DFT results

Crystal  System  Theory  Remark  Result
a-InGaZnO4 (low density, 5.53 g/cc)  O atom (bonded to 1 In, 1 Ga and 2 Zn at 1.83 to 2.30 Å), defect-free quenched configuration #6  r2SCAN with semicore states  such values missed their lab check; a learned potential made the glass  oxygen-17 quadrupolar coupling C_Q -3.70 MHz
In-Ga-Zn oxide (amorphous, 4:1:1 metal atomic ratio)  O atom (bonded to 1 In and 2 Ga; to 2 In and 2 Ga without the defect; 3.56 Å from the defect) at an O vacancy holding two H (charge 0; as two H on metals; the missing O was bonded to 3 In and 1 Ga; nearest metals In at 2.2 Å, In at 2.2 Å, In at 2.2 Å, Ga at 2.3 Å and In at 3.1 Å)  r²SCAN  such values missed their lab check; a learned potential made the glass  oxygen-17 quadrupolar coupling C_Q 4.45 MHz; EFG tensor asymmetry 0.55
amorphous In-Ga-Zn oxide (In:Ga:Zn = 1:4:1)  O atom (bonded to 1 In and 2 Ga at 1.82 to 2.14 Å), defect-free, quenched sample 1  LAK on r2SCAN geometries  such values missed their lab check; a learned potential made the glass  oxygen-17 quadrupolar coupling C_Q 5.17 MHz
amorphous In-Ga-O with In:Ga = 1:1  O atom (bonded to 2 In and 1 Ga; 3.27 Å from the defect) at an O vacancy holding one H (charge +1; as H on metal; the missing O was bonded to 2 In and 1 Ga; nearest metals Ga at 1.7 Å, In at 2.1 Å, In at 2.8 Å, Ga at 3.1 Å and Ga at 3.2 Å)  r²SCAN  such values missed their lab check; a learned potential made the glass  oxygen-17 quadrupolar coupling C_Q 5.32 MHz; EFG tensor asymmetry 0.38
In-Ga-Zn oxide (amorphous, 2:1:1 metal atomic ratio)  O atom (neighbours Ga at 1.89 Å (which has 4 O), In at 2.11 Å (6 O), Zn at 2.14 Å (4 O), In at 2.25 Å (6 O); 3.95 Å from the defect) at an O vacancy (charge +2; the missing O was bonded to 2 In, 1 Ga and 1 Zn; nearest metals Zn at 2.2 Å, Ga at 2.4 Å, In at 2.4 Å, In at 2.6 Å and Zn at 3.5 Å)  r²SCAN  such values missed their lab check; a learned potential made the glass  oxygen-17 quadrupolar coupling C_Q -2.56 MHz; EFG tensor asymmetry 0.68
In-Ga-Zn oxide (amorphous, 4:2:3 metal atomic ratio)  O atom (bonded to 2 In and 2 Ga; 2.85 Å from the defect) at interstitial H (charge -1; as H on metal; nearest metals Zn at 1.6 Å, Zn at 2.0 Å, Ga at 2.5 Å, In at 3.2 Å and In at 3.2 Å)  LAK on r2SCAN geometries  such values missed their lab check; a learned potential made the glass; usually not the lowest form at this charge  oxygen-17 quadrupolar coupling C_Q 3.17 MHz
amorphous In2O3  O atom (bonded to 4 In at 2.13 to 2.29 Å), defect-free, quenched sample 1  LAK on r2SCAN geometries  such values missed their lab check; a learned potential made the glass  oxygen-17 quadrupolar coupling C_Q 2.41 MHz
amorphous In-Ga-O with In:Ga = 1:5  O atom (bonded to 2 In and 2 Ga; 2.83 Å from the defect) at an O vacancy (charge 0; the missing O was bonded to 1 In and 2 Ga; nearest metals In at 1.5 Å, Ga at 1.8 Å, Ga at 2.5 Å, Ga at 3.4 Å and Ga at 3.7 Å)  r²SCAN  such values missed their lab check; a learned potential made the glass  oxygen-17 quadrupolar coupling C_Q -2.78 MHz; EFG tensor asymmetry 0.07